amorphous In-Zn-O with In:Zn = 1:2, Zn atom (bonded to 3 O; to 4 O without the defect; 2.43 Å from the defect) at an O vacancy holding one H (charge +1; as H on metal; the missing O was bonded to 5 Zn; nearest metals Zn at 1.9 Å, Zn at 2.0 Å, Zn at 2.1 Å, Zn at 2.4 Å and Zn at 2.5 Å) by r2SCAN (remark: such values missed their lab check; a learned potential made the glass) => quadrupole coupling C_Q of ⁶⁷Zn 51.5 MHz, field-gradient asymmetry η 0.33